First-principles data

formula  space group  method  remark  result
tetragonal Pt3Al  P4/mbm, tetragonal  rev-vdW-DF2  -  harmonic enthalpy of formation at 298 K -0.697 eV/atom
orthorhombic platinum hexafluoride  Pnma, orthorhombic  optB88-vdW//rev-vdW-DF2  not checked against measurements; open d shells are described poorly without a U  harmonic enthalpy of formation at 298 K (from solid Pt and F2 gas at 1 bar) -1.207 eV/atom
orthorhombic platinum silicide  Pnma, orthorhombic  rev-vdW-DF2  -  harmonic enthalpy of formation at 298 K -0.637 eV/atom
AlB2-type ScB2  P6/mmm  RPBE//rev-vdW-DF2  not checked against measurements  harmonic enthalpy of formation at 298 K -0.825 eV/atom